Simulation summary

With r2SCAN, we obtain for Ba3Ir4In4 (I-43m) a minimum iridium–indium bond distance d_min of 2.64 Å and a minimum barium–indium bond distance d_min of 3.42 Å. With r2SCAN, we obtain for Y2Ni2Sb (P4/mbm) a computed band gap with SOC of 0.00 eV. With r2SCAN, we obtain for Sc4AsP2S (P2/m, no. 10) a mean ε2 over 800–2500 nm (interband only, no Drude term) of 3.3. With r2SCAN, we obtain for BaIr2Cu (R3m, no. 160) an abs(m_spin) on Ir (SOC) of 0.47 μB and a net spin magnetisation including spin-orbit coupling of 0.92 μB per formula unit. Calculations on Sc3Nb2WC6 (C2/m, no. 12) with r2SCAN yield an elastic stiffness constant C11 of 508 GPa, an elastic stiffness constant C12 of 119 GPa, an elastic stiffness constant C13 of 123 GPa, an elastic stiffness constant C22 of 508 GPa, an elastic stiffness constant C23 of 124 GPa and an elastic stiffness constant C33 of 474 GPa. With r2SCAN, we obtain for VMo4Al (C2/m, no. 12) a Bader volume averaged over V sites of 11.0 Å³, a Bader volume averaged over Mo sites of 17.3 Å³ and a Bader volume averaged over Al sites of 10.3 Å³. With r2SCAN, we obtain for BaPdPtSn (R3m, no. 160) an incompressibility of 66 GPa. Calculations on Y4Co2InGe4 (C2/m, no. 12) with r2SCAN yield a partial DOS of Y 4d states at E_F per eV and Y atom of 0.36, a partial DOS of Co 3d states at E_F per eV and Co atom of 0.50, a partial DOS of In 5s states at E_F per eV and In atom of 0.006, a partial DOS of In 5p states at E_F per eV and In atom of 0.20, a partial DOS of Ge 4s states at E_F per eV and Ge atom of 0.010 and a partial DOS of Ge 4p states at E_F per eV and Ge atom of 0.14. Calculations on BaZnAs2O7 (P21/c) with r2SCAN+SOC yield a spin-orbit-induced spin splitting in the valence band of 0.00 meV, a linear spin-splitting coefficient for holes of 0.00 eV Å, a spin splitting of the conduction band of 0.00 meV and a CB spin-splitting coefficient α of 0.00 eV Å. Calculations on K2Na2Nd4Nb2O13 (C2/c) with r2SCAN yield a conduction-band effective mass of 21.00 m_0. With r2SCAN, we obtain for SrSc4In5 (P4/mmm, no. 123) a product of resistivity and electron mean free path along the least favourable axis of 75.3 ×10⁻¹⁶ Ω m². With r2SCAN, we obtain for YTi4N6 (Cmcm) a ħω_p (intraband, unscreened) of 2.51 eV, a minimum unscreened plasma energy over polarizations of 1.15 eV, an energy of the lowest-lying plasmon of 12.62 eV, a solar-weighted absorptance of an optically thick sample of 65 %, a T_vis of a 10 nm film of 57 % and a hyperbolic bandwidth of 0.43 eV.